Simulation summary

Compound	Space group	Functional	Result
C6H8Na2O11S2	#2	r²SCAN+rVV10	single-crystal elastic constant C24 7.4 GPa; single-crystal elastic constant C25 -5.1 GPa; single-crystal elastic constant C26 9.1 GPa; single-crystal elastic constant C34 -7.5 GPa; single-crystal elastic constant C35 -5.3 GPa; single-crystal elastic constant C36 2.1 GPa
Y5SiS4	#87	DFT-r2SCAN	single-crystal elastic constant C11 195 GPa; single-crystal elastic constant C12 46.1 GPa; single-crystal elastic constant C13 27.1 GPa; single-crystal elastic constant C33 219 GPa; single-crystal elastic constant C44 40.7 GPa; single-crystal elastic constant C66 57.5 GPa